First-principles data

r²SCAN predicts that Ba$_5$Pd$_2$Sb (I4/mcm, No. 140) has an absolute value of eQV_zz/h at the antimony nucleus of 17.8 MHz and a Sb NQR frequency ν$_{NQR}$ (highest line) of 5.33 MHz.
r²SCAN gives SrMg$_5$Ga$_2$ (Immm, No. 71) a Re(ε) at 633 nm of -8.7 and an ε″(633 nm) of 28.